Calculated properties

## α-cristobalite SiO2(101) with 4.9 single silanols per nm², reaction O-SiH(NMe2)2* + NH2 → O-Si(NMe2)2* + NH3 (hydrogen abstraction by a radical; following O-H* + SiH(NMe2)3 → O-SiH(NMe2)2* + HNMe2; the grafted Si is bonded to one O of the surface), 1.63 nm² cell
transition-state theory on HSE06-D3(BJ)//r²SCAN+rVV10 with a CCSD(T) cluster correction results
remark: not checked against measurements; depends by tenths of an eV on whether the radical is hydrogen-bonded; depends on whether the radical takes a hydrogen bond
log10 of the rate of crossing the barrier in s⁻¹ (from the gas at 1 Torr, per free site, 100 °C): 2.4
log10 of the rate of crossing the barrier in s⁻¹ (from the gas at 1 Torr, per free site, 200 °C): 2.4
log10 of the rate of crossing the barrier in s⁻¹ (from the gas at 1 Torr, per free site, 300 °C): 2.4
log10 of the rate of crossing the barrier in s⁻¹ (from the gas at 1 Torr, per free site, 400 °C): 2.4
log10 of the rate constant of crossing the barrier in s⁻¹ (from the adsorbed state, 100 °C): 9.8
log10 of the rate constant of crossing the barrier in s⁻¹ (from the adsorbed state, 200 °C): 10.3

## [Ru(C6H5O7)(H2O)3] in water, octahedral, doublet, ligand bound by 1 alcohol O and 2 carboxyl O, protonated at carboxyl O; ligand, in any protonation state: citrate
ωB97M-V/SMD//B3LYP-D4 with no outer waters results
intrinsic atomic orbital charge on Ru: 1.30 e
intrinsic atomic orbital charge on the citrate ligand: -1.85 e
mean intrinsic atomic orbital charge per water ligand: 0.18 e
intrinsic atomic orbital charge on the most positive H: 0.444 e
spin population on Ru: 0.86

## Ru_5/β-Si3N4(0001) (bare surface), non-reacted adsorption configuration
rev-vdW-DF2 results
remark: the same calculation in r2SCAN+rVV10 missed its lab check; the surface is metastable, as it has a lower form
energy of the heaped or upright form less the flat-lying form: 1.13 eV

## hydroxylated (-111) face of monoclinic-phase HfO2 bearing 2.3 terminal and 2.3 bridging OH groups per square nanometer, C atom (in C6H18N3Zr; bonded to 3 H and N; one of 6 alike) of reacted Zr(NMe2)4 (split into C6H18N3Zr (on Hf and O) and C2H7N (with H from the slab, with no bond to the surface)), adsorption density 0.76 nm⁻²
PBEsol ΔSCF on r²SCAN+rVV10 geometries results
remark: its lab check passed, but had no case like this; other products may be lower
core-level C 1s binding energy (from the vacuum level of the adsorbate-free surface, calibrated to one measured line): 290.69 eV

## atomic H adsorbed on Ni/Si-terminated NiSi(010) (axes b < a < c)
RPBE//rev-vdW-DF2 results
remark: the same calculation in rev-vdW-DF2 missed its lab check
formation energy (against H2(g)): -0.33 eV

## transition state of the gas-phase protolysis Ir(MeCp)(cod) + HCl → Ir(cod)Cl + MeCpH, singlet path; MeCpH: 1-methylcyclopentadiene, cod: 1,5-cyclooctadiene
ωB97X-D3(BJ) results
magnitude of the imaginary frequency: 278 cm-1
total Hirshfeld charge on the first reactant's atoms: 0.52 e

## uncharged 180° domain wall in an NbOI2-type monolayer of NbOCl2, at +2% strain along the metal-oxygen chain axis with the other axis held, started between two pairs of chains, two walls per 4 cells
r²SCAN+rVV10 results
remark: not checked against measurements; the wall may be at a saddle, and functionals differ widely
wall energy (negative if stripes are preferred): 0.10 meV/Å
wall width (from the steepest gradient between rows): 3.8 Å
peak polar displacement between the walls as a share of the uniform layer's: 1

## ionizing electron–AlH3(NH3) collision in the gas phase that yields the AlH3 cation, a neutral NH3 fragment and 2 free electrons
B2GP-PLYP-D3(BJ)//ωB97X-D3(BJ) results
remark: not checked against measurements
thermochemical threshold energy at 0 K: 11.44 eV

## the reaction Rh(cod)(Cp)* → Rh(cyclo[CH2CH2CHCHCH2CHCHCH])(Cp)* + H* on Rh(111) precovered with 7.6 O per nm², 1.57 nm² cell, cod: 1,5-cyclooctadiene
rev-vdW-DF2 results
remark: this method missed its lab check on clean surfaces' barriers; the layer rearranges into a higher form than its reference, and a lower one may exist; the search may have missed a lower arrangement of the layer
activation barrier from the adsorbed reactant: 0.73 eV
energy of the transition state less that on the clean surface, both relative to the gas: 0.17 eV

## diamond cubic silicon (space group Fd-3m), interstitial hydrogen complexed with substitutional palladium (H_{i}–Pd_{Si}), net magnetization 0 μB (q = +1), 1 μB (q = 0)
HSE06 results
transition level above valence band (+1/0): 0.44 eV
transition level below conduction band (+1/0): 0.70 eV

## FeSi-type PdAl
r²SCAN results
remark: not checked against measurements
share of the projected density of states at the Fermi level (Al s orbitals): 10 %
share of the projected density of states at the Fermi level (Al p orbitals): 50 %
share of the projected density of states at the Fermi level (Al d orbitals): 1 %
share of the projected density of states at the Fermi level (Pd s orbitals): 4 %
share of the projected density of states at the Fermi level (Pd p orbitals): 5 %
share of the projected density of states at the Fermi level (Pd d orbitals): 31 %

## amorphous indium gallium oxide with an atomic In:Ga ratio of 1:2, metal with a share of the trapped electrons at interstitial H (charge -1; with two electrons trapped on metals)
r²SCAN ΔSCF results
remark: not checked against measurements; a learned potential made the glass; without the cell's charged background, about 0.2 eV higher per unit of positive charge; some sites may ionize in a larger cell; most sites include a lasting rearrangement of the glass; most sites are probably less stable than at charge +1
core-level In 3d binding-energy shift (relative to its element's mean in the defect-free film, mean over 12 sites where that is In): -0.41 eV
core-level In 3d binding-energy shift (relative to its element's mean in the defect-free film, lowest of 12 sites where that is In): -0.95 eV
core-level In 3d binding-energy shift (relative to its element's mean in the defect-free film, highest of 12 sites where that is In): 0.30 eV
core-level In 3d binding-energy shift (relative to its element's mean in the defect-free film, mean over the 3 sites where it's bonded to 3 O): -0.16 eV
core-level In 3d binding-energy shift (relative to its element's mean in the defect-free film, mean over the 5 sites where it's bonded to 4 O): -0.48 eV
core-level In 3d binding-energy shift (relative to its element's mean in the defect-free film, mean over the 3 sites where it's bonded to 5 O): -0.53 eV

## low-density amorphous InGaZnO4 (4.75 g/cm³), Zn atom (bonded to 4 O; 3.08 Å from the defect) at an O vacancy holding two H (charge +2; as one H on metal and a hydroxyl; the missing O was bonded to 2 In, 1 Ga and 1 Zn; nearest metals Ga at 1.9 Å, In at 2.2 Å, In at 2.6 Å, Zn at 2.6 Å and Zn at 3.5 Å)
r²SCAN results
remark: not checked against measurements; a learned potential made the glass; without the cell's charged background, about 0.2 eV higher per unit of positive charge; with the core hole its sign may differ
initial-state Zn 1s binding-energy shift (relative to its element's mean in the defect-free film): 0.11 eV
initial-state Zn 1s binding-energy shift (relative to the same atom without the defect): 0.31 eV

## gas-phase dissociation GaH3(NMe3)⁻ (in loosely held pieces) → GaH2(NMe3)⁻ + H
ωB97M-V//ωB97X-D3(BJ) results
remark: not checked against measurements; the ion is at best metastable; a dipole-bound anion wouldn't show in this basis
dissociation energy at 0 K: 2.37 eV

## sublimation Zn2(S2CNEt2)2(Et)2(s) → Zn2(S2CNEt2)2(Et)2(g), molecular solid, P21/c, 2 f.u. per primitive cell
rev-vdW-DF2 results
remark: this method missed its lab check on differences between like compounds
change in zero-point energy on sublimation: -1.9 kJ/mol

## gaseous HfCp(OMe)3, name: (cyclopentadienyl)trimethoxohafnium
ωB97X-D3(BJ) results
shortest Hf-C distance (center to ligand): 2.512 Å
longest Hf-C distance (center to ligand): 2.524 Å
Hf-O distance (center to ligand): 1.943 Å
smallest Cp-Hf-O angle: 112 degrees
largest Cp-Hf-O angle: 114 degrees
O-Hf-O angle: 106 degrees